Computed values

vdW-DF-cx gives Na3AlF6 (P21/c) a calculated least direct gap of 7.10 eV.
BEEF-vdW predicts that orthorhombic Cd1 Eu1 Ge1 Se4 (Ama2) has a formation energy of -0.9 eV per atom.
RPBE predicts that Ca3Cr2Si3O12 (Ia-3d) has an isotropic shear modulus of 80.4 GPa, an isotropic Young's modulus of 200 GPa, an isotropic Poisson's ratio of 0.245, an elastic constant C11 of 253 GPa, an elastic constant C12 of 69.3 GPa and an elastic constant C13 of 69.3 GPa. Experimentally, it has a shear modulus of 92 GPa (uvarovite garnet), a C11 of 304 GPa (uvarovite, garnet, single crystal, 298 K) and a C12 of 91 GPa (uvarovite, garnet, single crystal, 298 K).
r²SCAN gives cubic BaF$_2$ (Fm$\bar{3}$m) a highest phonon at Γ with LO-TO splitting of 340 cm⁻¹ and a LO phonon at Γ of 340 cm⁻¹. Experiment gives it a zone-centre LO phonon of 330 cm⁻¹ (fluorite, 300 K).